DFT results

1. Au1 In1 Sb1 [F-43m, No. 216], (110)-oriented surface, 4.7 Å film: r2SCAN mean distance to the nearest neighbour 2.801 Å, distance between the film's outermost nuclei 2.784 Å, shortest distance between two atoms 2.790 Å
2. Ga2 Hf2 Ti1 [P4/mbm, No. 127], (100)-oriented surface, 10.4 Å film: r2SCAN mean distance to the nearest neighbour 2.661 Å, distance between the film's outermost nuclei 9.011 Å, shortest distance between two atoms 2.507 Å